Simulation summary

InB3N2As2 (P3m1) | GFN1-xTB (tight binding) | mean density of states in a window of roughly ±0.2 eV centred on E_F 0.198 states/eV per atom
L11 PtPd, (0001) plane strained biaxially by -3%, remaining dimensions unchanged | DFT-PBE | mean density of states in a window of roughly ±0.2 eV centred on E_F 1.767 states/eV per atom | avg. Fermi velocity v_F 3.585 10⁵ m/s | strain-induced change in total energy 47.36 meV atom⁻¹ | average in-plane stress (σ_xx + σ_yy)/2 (tensile > 0) -18.29 GPa
Ni2CN (P4/mmm) | vdW-DF-C09 | mean density of states in a window of roughly ±0.2 eV centred on E_F 0.784 states/eV per atom | avg. Fermi velocity v_F 3.403 10⁵ m/s | isotropic shear modulus μ (Hill approximation) 76.86 GPa | E_VRH 212.0 GPa | single-crystal elastic constant C11 402.9 GPa | single-crystal elastic constant C12 277.6 GPa
cubic antiperovskite Ni3ZnN | DFT (LDA) | mean density of states in a window of roughly ±0.2 eV centred on E_F 0.687 states/eV per atom
CoAg (P-6m2), -3% axial strain in the [11-20] direction | DFT-r2SCAN | mean density of states in a window of roughly ±0.2 eV centred on E_F 0.477 states/eV per atom | avg. Fermi velocity v_F 5.733 10⁵ m/s | spin polarization near the Fermi level -46.28 % | maximum local spin moment 2.003 Bohr magnetons
PbSiCSn (P3m1), cell parameters taken from GeSiCSn | optB88-vdW (remark: doubtful: the average over energy may be far from the value at the Fermi level itself, and can even change the other way) | mean density of states in a window of roughly ±0.2 eV centred on E_F 0.269 states/eV per atom
W7Ru (P-4m2) | DFT-PBE (remark: doubtful) | mean density of states in a window of roughly ±0.2 eV centred on E_F 0.704 states/eV per atom
Si2CGe (P3m1) | GFN1-xTB (tight binding) | mean density of states in a window of roughly ±0.2 eV centred on E_F 0.060 states/eV per atom